At the LDA level, ordered Ta0.25Nb0.75Co2 (P-4m2) (-2% biaxial strain in the (001) plane) shows a strain normal to the (001) plane of 2.055 %. According to PBEsol, ordered Hf0.4Zr0.6O2 (I4/mmm) (+2.4% biaxial strain in the (001) plane) has a strain normal to the (001) plane of -0.845 %.